Formula & System & Theory & Remark & Minimum Cl(molecule)–Cu(surface) distance [Å] & Maximum Mo-Cl bond strain in the molecule on adsorption [%] & net Bader charge of the adsorbed molecule [e] \\
\hline
Cu(100) (clean surface) & MoOCl4 adsorbed, slab cell with a surface area of 1.01 nm² & r2SCAN+rVV10 & a structure isn't fully relaxed & 2.29 & 6 & -1.01 \\